DFT results

paraelectric barium aluminate, -1.5% uniaxial strain along [1-100] by PBEsol (remark: without LO-TO splitting) -> highest zone-center phonon 954 cm-1